{"formula": "hydrolysis of the Si–N bond in the SiCN cluster model Si(OH)3-N(CH3)SiH3 by H2O in aqueous solution", "case": "alternative associative route rather than the lowest found, in neat water with 3 additional explicit waters", "xc": "r2SCAN-D4/SMD//B3LYP-D4", "remark": "this method missed its lab check; ωB97M-V's Si-N barriers are far below those from measured etch rates", "Gibbs energy of activation at 25 °C taken as the largest increase from the reactants or any preceding minimum [kJ mol⁻¹]": 70.0}
{"formula": "Si2Cl6 on δ-Ni2Si(100) in the b < a < c setting, Ni-terminated, precovered with Cl (3.8 nm⁻²)", "case": "simulation cell of 1.05 nm² in the surface plane", "xc": "rev-vdW-DF2", "remark": "the layer rearranges into a higher form than its reference, and a lower one may exist", "minimum bond length from adsorbed-species chlorine to surface nickel [Å]": 2.31, "longest Cl-Si bond length in the adsorbate [Å]": 2.10, "r(Si–Si) within the adsorbate [Å]": 2.35}
{"formula": "amorphous oxide with a metal composition of In:Ga:Zn = 1:2:1", "case": "O atom (bonded to 1 In, 2 Ga and 1 Zn at 1.94 to 2.27 Å), quenched structure 7, no defects", "xc": "r2SCAN with semicore states", "remark": "such values missed their lab check; a learned potential made the glass", "¹⁷O quadrupolar coupling constant C_Q [MHz]": 1.22}
{"formula": "interstitial H in amorphous In-Sn-Zn oxide (In:Sn:Zn = 4:1:1)", "case": "mean over sites", "xc": "HSE06 (relaxed in HSE06)", "remark": "a learned potential made the glass; not checked against measurements; only 5 of 18 sites gave a value; in r2SCAN it would probably ionise first at some sites; a larger cell would probably lower r2SCAN's barrier at most sites", "lowest saddle-point energy relative to the metal-bound H state for a single hop to a hydroxyl, q = -1 [eV]": 0.83}
{"formula": "the gas-phase dissociation CrCpF → CrCp + F", "xc": "r2SCAN-D4//ωB97X-D3(BJ)", "remark": "not checked against measurements", "D_0 [eV]": 5.73}
{"formula": "AlSb", "sg": "F-43m", "case": "recoil event initiated on the aluminum sublattice, 15.7 eV transferred to an atom coordinated to 4 Sb, single event, 144 atoms per cell, 0 K, initial momentum along [1 1 0.17], 28° off the direction to a bonded atom, Al lying 4.3 Å downrange at a lateral offset of 0.5 Å", "xc": "RPBE on r2SCAN geometries", "remark": "not checked against measurements", "max. PE over trajectory frames (perfect lattice taken as zero) [eV]": 11.79}
{"formula": "Si(NHSiH3)2(NH2)-NHSiH3 + H3O⁺ (aq), TS3 of acid hydrolysis of Si-N, silicon nitride cluster model", "case": "3 further explicit waters, etchant at 1 mol/L, associative path; at this point: 2 H transfers", "xc": "B3LYP-D4/C-PCM", "silicon–nitrogen separation along the bond to the leaving group [Å]": 1.740, "absolute value of the imaginary frequency [cm-1]": 500}
{"formula": "gaseous RhS2", "case": "name: rhodium disulfide", "xc": "G0W0@ωB97X-D3(BJ)//ωB97X-D3(BJ)", "remark": "not checked against measurements; a ground state's spin is unsure; a species has a lower, rearranged form", "BE of occupied level 1 (levels counted from the highest, degeneracies grouped) [eV]": 9.0, "BE of occupied level 2 (levels counted from the highest, degeneracies grouped) [eV]": 9.0, "BE of occupied level 3 (levels counted from the highest, degeneracies grouped) [eV]": 9.0, "BE of occupied level 4 (levels counted from the highest, degeneracies grouped) [eV]": 9.1, "BE of occupied level 5 (levels counted from the highest, degeneracies grouped) [eV]": 9.7, "BE of occupied level 6 (levels counted from the highest, degeneracies grouped) [eV]": 10.1}
{"formula": "(0001)-oriented α-Al2O3 with a hydroxylated surface, 15.3 bridge-bonded OH per nm²", "case": "reaction (O)2AlEt* + H2O → (O)2Al(OH)* + C2H6 (co-reactant's ligand exchange; following O-H* + AlEt3 → O-AlEt2* + C2H6 and then O-H* + O-AlEt2* → (O)2AlEt* + C2H6; the grafted Al is bonded to two O and one OH of the surface), 1.37 nm² slab cell", "xc": "HSE06-D3(BJ)//r2SCAN+rVV10", "remark": "r2SCAN+rVV10 missed its lab check on barriers", "activation energy with respect to the adsorbed reactant [eV]": 1.08, "relative energy of the transition state (zero = separated reactants) [eV]": 0.45, "activation energy of the reverse reaction starting from the adsorbed products [eV]": 2.19}
{"formula": "a-GaZnO (Ga:Zn = 2:1)", "case": "O atom (neighbours Ga at 1.84 Å (which has 4 O), Ga at 1.90 Å (4 O), Ga at 1.90 Å (5 O)), undefected host, quenched structure no. 7, broadening width 1 eV, energies corrected to reproduce the experimental peak in ZnO", "xc": "LAK with a full core hole on r2SCAN geometries", "remark": "not checked against measurements; a learned potential made the glass", "O K-edge absorption cross section at the 1st of 4 peaks [Mb]": 1.03, "σ_peak (O K-edge, 2nd of 4 peaks) [Mb]": 0.98, "O K-edge XAS peak height (absolute cross section, 3rd of 4 peaks) [Mb]": 0.64, "O K-edge XAS peak cross-section (peak 4 of 4) [Mb]": 0.50}
{"formula": "TaN", "sg": "P-6m2", "case": "Os substituting for N (Os_N)", "xc": "DFT (r2SCAN)", "remark": "not checked against measurements; may not be converged with the cell's size", "defect formation energy of dissolved Os, chemical potentials set by bulk Os and N2 [eV]": 12.22}
{"formula": "monoclinic HfO2", "sg": "P21/c", "case": "Sc substituting for Hf paired with Y substituting for Hf (Sc_Hf–Y_Hf), charge -1, spin 1/2, about C1 symmetry, nucleus: Sc with 7 O at 2.06 to 2.26 Å, part of the defect, 2.15 Å from the atom with the most spin", "xc": "hybrid DFT (HSE06)", "remark": "transition-metal guests' couplings missed their lab check; this charge is never the stable one", "⁴⁵Sc principal hyperfine coupling constant (smallest in magnitude) [MHz]": -12.1, "⁴⁵Sc A-tensor principal component of intermediate magnitude [MHz]": -13.1, "principal ⁴⁵Sc hyperfine coupling constant (largest in magnitude) [MHz]": -13.6, "core contribution to the ⁴⁵Sc Fermi contact term [MHz]": 1.54}
{"formula": "CH3OH(a) → CH3(a) + OH(a) on oxygen-precovered iridium (111) at 9.7 O nm⁻²", "case": "simulation cell of 1.03 nm² in the surface plane", "xc": "rev-vdW-DF2", "remark": "the barrier may be too high, as the path starts above the reactants' lowest state; the layer rearranges into a higher form than its reference, and a lower one may exist; the search may have missed a lower arrangement of the layer", "C-O separation at the saddle point for the dissociating bond [Å]": 2.27, "imaginary frequency of the transition state (magnitude, rigid slab) [cm-1]": 404, "Bader charge on the adsorbate in the transition state (net) [e]": -0.06, "ΔZPE‡ (forward) [eV]": -0.14}
{"formula": "Si0.5Ge0.5(100)-(2×1), with one H on each dimer atom", "case": "etch step H2O2(g) → H2O (near the surface, with no covalent bond to it) + O (on the site's neighbour Si and a further Si), with the surface's Si-Si parted (the first reaction of H2O2 near the Ge-Si back bond of (*Ge)(*Si)(*SiH)GeH), near the site: one Si that starts bonded to Si at 2.34, Si at 2.36, Si at 2.39 and Ge at 2.40 Å, 1.22 nm² cell", "xc": "transition-state theory on HSE06-D3(BJ)//r2SCAN+rVV10", "remark": "r2SCAN+rVV10 missed its lab check on barriers; another bond may react more easily; one random arrangement of the alloy", "log10(r/s⁻¹) for barrier crossing per vacant site from the gas at 1 Torr and 25 °C": -12.7, "log10(r/s⁻¹) for barrier crossing per vacant site from the gas at 1 Torr and 250 °C": -6.3, "log10(r/s⁻¹) for barrier crossing per vacant site from the gas at 1 Torr and 600 °C": -2.7, "decadic logarithm of the barrier-crossing rate constant in s⁻¹ from the adsorbed state at 25 °C": -6.7, "decadic logarithm of the barrier-crossing rate constant in s⁻¹ from the adsorbed state at 250 °C": 1.2, "decadic logarithm of the barrier-crossing rate constant in s⁻¹ from the adsorbed state at 600 °C": 5.5}
{"formula": "amorphous oxide with a metal composition of In:Ga:Zn = 1:4:1", "case": "O atom (bonded to 2 Ga and 1 Zn at 1.84 to 2.08 Å), quenched structure 4, no defects", "xc": "LAK on r2SCAN geometries", "remark": "such values missed their lab check; a learned potential made the glass", "¹⁷O quadrupolar coupling constant C_Q [MHz]": 4.92}
{"formula": "a-InGaO (In:Ga = 3:1)", "case": "In atom (bonded to 6 O at 2.12 to 2.38 Å), quenched structure 5, no defects", "xc": "r2SCAN with semicore states", "remark": "such values missed their lab check, which had only other elements; a learned potential made the glass", "indium-115 quadrupolar coupling C_Q [MHz]": -187}
{"formula": "Ti5Si3", "sg": "P63/mcm", "case": "V_Ti–H complex, preferred of the inequivalent Ti sites, H surrounded by 5 Ti, including vacancy formation, chemical potentials from H2 gas for H and pure Ti for Ti", "xc": "RPBE on rescaled r2SCAN geometries", "remark": "not checked against measurements; a site further from the vacancy may bind it more", "heat of solution without zero-point correction [eV]": 2.69, "solution energy with zero-point vibrational energy (ZPVE) evaluated at the r2SCAN level [eV]": 2.70}
{"formula": "transition structure for formation of BHBr2 and GeH3Br via gas-phase ligand exchange of BBr3 with GeH4", "case": "via the spin-singlet route", "xc": "ωB97X-D3(BJ)", "interatomic distance R(Ge-Br) of the incipient bond [Å]": 2.67, "Ge–Br Mayer bond order (forming bond)": 0.43}
{"formula": "rock-salt CaO supercell with 2 of its 16 Ca atoms replaced by Mg", "case": "one quasi-random cell, stress-free, space group Fmmm, pseudocubic axes a ≤ b ≤ c, single domain at 0 K and fixed strain", "xc": "DFT-LDA", "remark": "not checked against measurements", "effective k value along c over ±1 MV/cm": 16.8, "polarization change ΔP along c under an applied field of 1 MV/cm [μC/cm2]": 1.40, "energy storage density at 1 MV/cm along c [J/cm³]": 0.70}
{"formula": "Si2N2O", "sg": "Cmc21", "case": "sinoite-type, axes ordered c < b < a, [001] uniaxial tension, transverse and shear stresses relaxed", "xc": "DFT (r2SCAN)", "transverse strain perpendicular to the loading direction and to [100] at 15% tensile strain [%]": -0.2, "transverse strain perpendicular to the loading direction and to [100] at 17.5% tensile strain [%]": 0.0, "transverse strain perpendicular to the loading direction and to [100] at 20% tensile strain [%]": 0.2, "transverse strain perpendicular to the loading direction and to [100] at 22.5% tensile strain [%]": 0.4, "transverse strain perpendicular to the loading direction and to [100] at 25% tensile strain [%]": 0.7}
{"formula": "Si(110), with one H on each top Si atom", "case": "etch step (*Si)(*SiH)2Si(OH) + H2O(g) + NH3(g) → (*SiH)2Si(OH)2 + *SiH + NH3(g) (H2O breaking the Si-Si back bond, with NH3 as the proton's relay), 1.25 nm² cell", "xc": "HSE06-D3(BJ)//r2SCAN+rVV10 with a ωB97M-V cluster correction", "remark": "r2SCAN+rVV10 missed its lab check on barriers; a higher saddle may lie on the way; the saddle covers only a later part of the step", "reaction barrier measured from the adsorbed initial state [eV]": 1.67, "transition state energy ETS referenced to the free reactants [eV]": 0.85}
{"formula": "Ru", "sg": "P63/mmc", "case": "defect pair of silicon and off-center chlorine, each replacing one ruthenium atom,, supercell of 96 sites, pair distance 3.70 Å, ideal sites 4.27 Å apart, 3 shared host neighbours, Cl with 3 neighbouring Ru", "xc": "DFT (r2SCAN)", "remark": "this method missed its lab check on indium's pairs in Cu and Ag; may include binding to the vacancy beside Cl; the interaction reaches far, so further shells and periodic images may matter", "binding energy (positive for attraction) [eV]": -0.131}
{"formula": "reaction Ru(CO)4* → Ru(CO)3* + CO* on Ru/Si-terminated CsCl-type RuSi(110) precovered with 5.1 Cl per nm²", "case": "simulation cell of 0.97 nm² in the surface plane", "xc": "r2SCAN+rVV10//rev-vdW-DF2", "remark": "the same calculation in rev-vdW-DF2 missed its lab check on clean surfaces' barriers; the barrier may be too high, as the path starts above the reactants' lowest state; the saddle has no imaginary mode on a rigid slab; the layer rearranges into a higher form than its reference, and a lower one may exist; the clean surface's value is doubtful", "transition-state destabilisation relative to the clean surface, both energies referenced to the gas (positive = less stable) [eV]": 0.72}
{"formula": "h-BN", "sg": "P63/mmc", "case": "Cu at an interstitial site (Cu_i), dopant-favourable growth limit, μ_Cu − μ_Cu(elemental) = 0 eV", "xc": "r2SCAN+rVV10 with HSE06 band edges", "remark": "a lower state may be missing; the defect may not keep this charge in a larger cell; an unsure finite-size correction; not checked against measurements", "defect formation energy of the +2 charge state for EF at the valence band edge [eV]": 1.27}
{"formula": "O vacancy in amorphous Ga–Zn–O with a cation ratio Ga:Zn of 1:5", "case": "28 sites able to capture electrons sampled, EF − E_CBM = 0", "xc": "HSE06 (relaxed in HSE06)", "remark": "a learned potential made the glass; not checked against measurements", "proportion of sites with a stable charge of +2 [%]": 14}
{"formula": "reaction Al(C2H5)3* → Al(C2H5)2* + C2H5* on Al-terminated θ-CuAl2(001) precovered with 1.1 iPr-amd per nm²", "case": "1.83 nm² cell, iPr-amd: N,N'-diisopropylacetamidinate", "xc": "harmonic transition-state theory on RPBE//rev-vdW-DF2", "remark": "the surface itself rearranges; the layer rearranges into a higher form than its reference, and a lower one may exist; no saddle was found on the path; may be too fast, as any rise to the separated fragments isn't counted; the reactant is unbound in this method, so this means little", "log10 of the forward rate constant in s⁻¹ at 200 °C": 12.3, "log10 of the forward rate constant in s⁻¹ at 300 °C": 12.4, "log10 of the forward rate constant in s⁻¹ at 400 °C": 12.5}
{"formula": "gaseous BCl(OMe)", "case": "name: chloro(methoxo)boron", "xc": "binary-encounter-Bethe (BEB) theory on G0W0 levels//ωB97X-D3(BJ)", "remark": "not checked against measurements", "energy of the electron-impact ionisation cross-section maximum [eV]": 76}
{"formula": "cation-deficient wurtzite ZnO with 4.17% of cation sites vacant to compensate In on 8.33% of cation sites", "case": "0 GPa, Zn42In4O48 quasirandom supercell, single configuration", "xc": "hybrid DFT (HSE06)", "remark": "the same calculation in r2SCAN+rVV10 missed its lab check", "optical dielectric constant normal to the c-axis": 3.72, "high-frequency relative permittivity ε∞ along c": 3.78}
{"formula": "IrAl", "sg": "Pm-3m", "case": "He at an interstitial site (He_i), He(g) → He at the minimum-energy site, 1 Al in its coordination shell", "xc": "RPBE on rescaled r2SCAN geometries", "remark": "not checked against measurements; the real crystal is probably full of vacancies, unlike this ideal one", "heat of solution without zero-point correction [eV]": 5.74, "solution energy with zero-point vibrational energy (ZPVE) evaluated at the r2SCAN level [eV]": 5.88}
{"formula": "zeta-Nb2O5", "case": "B substituting for O (B_O), 8f site, 2-fold Nb coordination, ⟨d⟩ = 1.94 Å", "xc": "DD-RSH-CAM", "remark": "a lower state may be missing; an unsure finite-size correction", "PL FWHM (300 K, hole capture, initial charge +4) [eV]": 0.78}
{"formula": "unpassivated In0.5Ga0.5As(110) surface", "case": "etch step *InCl + HCl(g) → *InCl-Cl + H (on 1 As) (HCl splitting its H-Cl bond; once the site has reacted with 1 HCl), periodic slab with a lateral area of 1.46 nm²", "xc": "RPBE//r2SCAN+rVV10", "remark": "not checked against measurements; a higher saddle may lie on the way; the alloy is an ordered stand-in; the saddle covers only a later part of the step", "reaction barrier measured from the adsorbed initial state [eV]": 0.19, "transition state energy ETS referenced to the free reactants [eV]": 0.10}
{"formula": "orthorhombic Hf0.5Zr0.5O2(100) on amorphous SiO2", "case": "O vacancy (charge 0; 3.0 Å into the orthorhombic Hf0.5Zr0.5O2 from the interface; nearest its centre are Hf at 2.1 Å, Zr at 2.1 Å and Zr at 2.3 Å) in a stack", "xc": "PBEsol on HSE06 geometries", "remark": "atoms' shifts narrowly missed their lab check; one small model of the interface; the alloy is an ordered stand-in", "defect-induced initial-state O 1s core-level shift for one atom 2.6 Å from the defect center [eV]": 0.09, "defect-induced initial-state O 1s core-level shift for one atom 2.7 Å from the defect center [eV]": 0.06, "defect-induced O 1s BE shift without final-state effects (mean of 3 atoms 2.8 Å from the defect center) [eV]": 0.08, "defect-induced initial-state O 1s core-level shift for one atom 2.9 Å from the defect center [eV]": 0.01, "defect-induced O 1s BE shift without final-state effects (mean of 2 atoms 3.3 Å from the defect center) [eV]": 0.00, "defect-induced initial-state O 1s core-level shift for one atom 3.4 Å from the defect center [eV]": 0.01}